InN (P63mc) with O on 2.78% of the N sites (8.9×10²⁰ cm⁻³), periodic array of neutral dopants, at the undoped r2SCAN lattice, no spin-orbit coupling | TASK on r2SCAN geometries (remark: the same calculation in HSE06 missed its lab check) | calculated Δ(E_C − E_V) of the pristine host with the same density n of jellium-compensated electrons: -0.047 eV | absorption-edge upshift ΔE (undoped host + jellium, same electron concentration n): 1.662 eV | electron effective mass from the plasma frequency (undoped host in jellium, same n): 0.391 m_0 | unscreened ω_p of the jellium-compensated pristine host at equal electron concentration: 1.77 eV
O-doped 3C-SiC (F-43m) with 3.12% of the C sites substituted (1.5×10²¹ cm⁻³), neutral dopant in a 3m configuration, repeated periodically, cell clamped at the dopant-free r2SCAN lattice, SO coupling ignored | LAK on r2SCAN geometries (remark: the same calculation in HSE06 missed its lab check; another form is close in energy, and other methods may prefer it) | calculated Δ(E_C − E_V) of the pristine host with the same density n of jellium-compensated electrons: -0.103 eV | electron effective mass from the plasma frequency (undoped host in jellium, same n): 0.414 m_0 | unscreened ω_p of the jellium-compensated pristine host at equal electron concentration: 3.17 eV
I-substituted In2O3 (Ia-3, 4.17% of the O sublattice, dopant concentration 1.9×10²¹ cm⁻³), periodically repeated neutral dopants, lattice constants fixed at the undoped r2SCAN values, no SOC | TASK on r2SCAN geometries (remark: the same calculation in HSE06 missed its lab check) | calculated Δ(E_C − E_V) of the pristine host with the same density n of jellium-compensated electrons: -0.098 eV | absorption-edge upshift ΔE (undoped host + jellium, same electron concentration n): 1.543 eV | electron effective mass from the plasma frequency (undoped host in jellium, same n): 0.458 m_0 | unscreened ω_p of the jellium-compensated pristine host at equal electron concentration: 2.40 eV
crystalline AlP (F-43m) containing 6.25 Se_P impurities per hundred P sites (1.5×10²¹ cm⁻³), periodically repeated neutral dopants, lattice constants fixed at the undoped r2SCAN values, no SOC | r2SCAN meta-GGA (remark: the same calculation in HSE06 missed its lab check) | calculated Δ(E_C − E_V) of the pristine host with the same density n of jellium-compensated electrons: -0.021 eV | electron effective mass from the plasma frequency (undoped host in jellium, same n): 0.455 m_0 | unscreened ω_p of the jellium-compensated pristine host at equal electron concentration: 2.15 eV
crystalline ZnTe (F-43m) containing 6.25 Br_Te impurities per hundred Te sites (1.1×10²¹ cm⁻³), neutral dopants in a periodic supercell, lattice constants fixed at the undoped r2SCAN+rVV10 values, without SOC | HSE06 on r2SCAN geometries (remark: this method missed its lab check) | calculated Δ(E_C − E_V) of the pristine host with the same density n of jellium-compensated electrons: -0.024 eV
InN (P63mc) with S on 1.39% of the N sites (4.5×10²⁰ cm⁻³), periodic array of neutral dopants, at the undoped r2SCAN lattice, no spin-orbit coupling | TASK on r2SCAN geometries (remark: the same calculation in HSE06 missed its lab check) | calculated Δ(E_C − E_V) of the pristine host with the same density n of jellium-compensated electrons: -0.024 eV | absorption-edge upshift ΔE (undoped host + jellium, same electron concentration n): 1.263 eV | electron effective mass from the plasma frequency (undoped host in jellium, same n): 0.307 m_0 | unscreened ω_p of the jellium-compensated pristine host at equal electron concentration: 1.41 eV
ZnTe (F-43m) with P replacing 1.56% of the Te atoms (2.8×10²⁰ cm⁻³), neutral dopants in a periodic supercell, lattice constants fixed at the undoped r2SCAN+rVV10 values, without SOC | r2SCAN meta-GGA (remark: the same calculation in HSE06 missed its lab check) | calculated Δ(E_C − E_V) of the pristine host with the same density p of jellium-compensated holes: 0.005 eV | blue shift of the absorption edge of the undoped host at the same hole concentration in jellium: 0.203 eV | optical effective mass m*_opt of the dopant-free host with as many holes and a uniform neutralizing background: 0.510 m_0 | unscreened plasmon energy of the undoped host at matched hole density in a homogeneous neutralizing background: 0.867 eV
wurtzite-phase CdS (P6_3mc) with an In concentration of 2.8×10²⁰ cm⁻³ (1.39% of the Cd sites), neutral dopants in a periodic supercell, lattice constants fixed at the undoped r2SCAN+rVV10 values, without SOC | r2SCAN meta-GGA (remark: the same calculation in HSE06 missed its lab check) | calculated Δ(E_C − E_V) of the pristine host with the same density n of jellium-compensated electrons: -0.008 eV | absorption-edge upshift ΔE (undoped host + jellium, same electron concentration n): 0.762 eV | electron effective mass from the plasma frequency (undoped host in jellium, same n): 0.304 m_0 | unscreened ω_p of the jellium-compensated pristine host at equal electron concentration: 1.12 eV